[r2SCAN meta-GGA] CoPt₂Zn in I4/mmm, tetragonal: atomic volume = 13.8 Å3/atom
[r²SCAN+U+rVV10 shifted to the HSE06 gap] Fr₂MnCl₄ in I4/mmm, tetragonal: E_onset (direct absorption, α = 1/μm) = 5.59 eV, calculated energy difference ΔE (absorption onset minus band gap) = 0.42 eV, E_onset (direct absorption, α = 10/μm) = 6.12 eV, optical absorption coefficient for vertical transitions at a wavelength of 589 nm = 0.00 per μm, ideal solar cell efficiency η (thickness L = 0.5 μm, direct absorption) = 0.0 %
[r2SCAN meta-GGA] Sc2Ga in P63/mmc: K0 = 78 GPa
[r2SCAN meta-GGA] Sr6MgTe8O22 in P1: tellurium 5s occupation number per atom = 1.3, occupied Te 5s band center relative to the valence band maximum = -9.30 eV, tellurium 5p occupation number per atom = 2.1, occupied Te 5p band center relative to the valence band maximum = -4.85 eV, oxygen 2p occupation number per atom = 5.1, occupied O 2p band center relative to the valence band maximum = -3.41 eV
[r²SCAN+rVV10] BaB₂Se₄ in Cccm, orthorhombic: shortest B–Se bond length = 2.06 Å, shortest Ba–Se bond length = 3.33 Å
[r2SCAN meta-GGA] IrPtGa₂ in P4/mmm, tetragonal: lightness (L*) = 74, CIELAB red-green coordinate a* = 5, b* coordinate in CIELAB colour space = 0.00, CIELAB chroma = 5
[r²SCAN shifted to the HSE06 gap] LaSbF₈ in P2₁/m, monoclinic: long-wavelength index of refraction = 1.48, electronic part of the relative permittivity (εel) = 2.20, refractive index at 589 nm = 1.49, Δn (long-wavelength limit) = 0.030, optical anisotropy Δn (589 nm) = 0.031, Abbe number (νd) = 78
[r2SCAN meta-GGA] SrNiGe2 in Cmcm: Sr-site Vzz = 1.98 ×10²¹ V/m², η of the EFG at Sr = 0.68, Sr quadrupolar coupling constant CQ (absolute value) = 14.6 MHz, max. NQR freq. (Sr) = 2.34 MHz, Ni-site Vzz = 2.66 ×10²¹ V/m², η of the EFG at Ni = 0.72
[r²SCAN+rVV10] U3Sb4 in I-43d: volume-normalized absorption cross section of a small nanosphere in water (400–700 nm) = 13 μm²/μm³, volume-normalized absorption cross section of a small nanosphere in water (700–1350 nm) = 4.8 μm²/μm³
[r2SCAN meta-GGA] NbFe in R3̄m, rhombohedral: N_4d(EF) of Nb in states/(eV·Nb atom) = 0.80, N_3d(EF) of Fe in states/(eV·Fe atom) = 0.53
[r2SCAN meta-GGA] Rh₄Zn₃Ga in P4/mmm, tetragonal: reflectance (λ = 450 nm) = 50 %, reflectance (λ = 550 nm) = 49 %, reflectance (λ = 633 nm) = 47 %, reflectance (λ = 650 nm) = 47 %
[r2SCAN meta-GGA] Eu2Sn2O7 in Fd-3m: K0 = 175 GPa